Simulation summary

ZnTe (F-43m), interstitial Mg by DD-RSH-CAM → nearest-neighbour distance d$_{NN}$ of Mg (neighbour: Zn), charge +2 2.84 Å